Simulation summary

According to PET-MAD, on structures that it relaxed and DFT didn't, the (001) facet of manganese rhodium palladium iodide (Mn10RhPd33I2) in Amm2 (remark: on the second side of (001), next to Pd) has a dissociative adsorption barrier of gas-phase H2 (MLIP, on MLIP-relaxed structures) of 1.46 eV and a transition-state energy E_TS for dissociative adsorption of H2 (ML force field for both relaxation and energies) of 1.46 eV.
At the PET-MAD, on structures that it relaxed and DFT didn't level, the (001) facet of zirconium copper antimonide (Zr2CuSb3) in P-4m2 (remark: on (001), nearest to Zr) shows a dissociative adsorption barrier of gas-phase H2 (MLIP, on MLIP-relaxed structures) of 0.91 eV, a MLIP activation barrier E_a for dissociation of adsorbed H2 at MLIP-optimized geometries of 1.15 eV and a transition-state energy E_TS for dissociative adsorption of H2 (ML force field for both relaxation and energies) of 0.91 eV.
At the PET-MAD, on structures that it relaxed and DFT didn't level, the (001) facet of copper nickel telluride (Cu14Ni2Te15) in Pm (remark: on the first side of (001), nearest to Cu and Ni) shows a dissociative adsorption barrier of gas-phase H2 (MLIP, on MLIP-relaxed structures) of 0.21 eV and a transition-state energy E_TS for dissociative adsorption of H2 (ML force field for both relaxation and energies) of 0.21 eV.
At the PET-MAD, on structures that it relaxed and DFT didn't level, the (100) facet of indium niobium molybdenum oxide (In2Nb3Mo3O12) in Pmm2 (remark: on (100), next to O) shows a dissociative adsorption barrier of gas-phase H2 (MLIP, on MLIP-relaxed structures) of 2.48 eV, a MLIP activation barrier E_a for dissociation of adsorbed H2 at MLIP-optimized geometries of 2.64 eV, a transition-state energy E_TS for dissociative adsorption of H2 (ML force field for both relaxation and energies) of 2.48 eV and a MLIP energy of adjacent coadsorbed H2 fragments (MLIP-relaxed structures) of 0.45 eV.